Simulation summary

Si at the Σ5 (001) twist grain boundary in fcc Rh, 1.38 solute atoms per nm²
functional: r²SCAN
remark: this method missed its lab check
segregation energy from its most stable site in bulk Rh (negative if bound) (most stable site): -0.56 eV